First-principles data

CoTi₇N₈ in Fm-3m, #225 by r2SCAN meta-GGA => density 5.56 g/cm³, energy above competing phases 42 meV/atom, cohesive energy 6.44 eV/atom, states at Fermi level 0.37 per eV per atom
ordered K₀.₅Na₀.₅H₂N₃O₉ in P1, #1, no spin by r2SCAN+rVV10 => density 2.13 g/cm³, cohesive energy 3.73 eV/atom
Sc₄Os₂N in Fd-3m, #227 by r2SCAN meta-GGA => density 8.43 g/cm³, cohesive energy 6.00 eV/atom, states at Fermi level 0.534 per eV per atom
W₂Pb in I4/mmm, #139 by r2SCAN meta-GGA => density 15.50 g/cm³, cohesive energy 5.87 eV/atom, states at Fermi level 0.444 per eV per atom
PbUO₄ (lead uranate) in Cmmm, #65 by r2SCAN meta-GGA => density 8.41 g/cm³, cohesive energy 5.86 eV/atom
HgZn₂BeTe₄ in P-42m, #111 by r2SCAN meta-GGA => density 6.19 g/cm³, energy above competing phases 30 meV/atom, cohesive energy 2.46 eV/atom
IrBe₂Al in Fm-3m, #225 by r2SCAN meta-GGA => density 8.99 g/cm³, energy above competing phases 306 meV/atom, cohesive energy 5.01 eV/atom, states at Fermi level 0.33 per eV per atom
L21 Co₂TaSi by r2SCAN meta-GGA => density 10.85 g/cm³, energy above competing phases 158 meV/atom, cohesive energy 5.87 eV/atom, states at Fermi level 0.26 per eV per atom
SiO₂ (silicon dioxide) in I-42d, #122 by r2SCAN meta-GGA => density 2.23 g/cm³, cohesive energy 6.47 eV/atom [experiment: SiO2 (phase not stated): density 2.65 g/cm³ (crystalline); SiO2 (α): cohesive energy 1851 kJ/mol (0 K, from formation enthalpies)]
Nd₂Se₃ (neodymium sesquiselenide) in Fddd, #70 by r2SCAN meta-GGA => density 5.35 g/cm³ [experiment: Nd2Se3 (I-43d): density 6.67 g/cm³]
Al₂HfS₄ in P6₃/mmc, #194 by r2SCAN+D4 => density 4.24 g/cm³, energy above competing phases 63 meV/atom, states at Fermi level 0.09 per eV per atom
Li₂ZnGe₅ in I-42d, #122 by r2SCAN+rVV10 => density 4.78 g/cm³, energy above competing phases 41 meV/atom, cohesive energy 3.30 eV/atom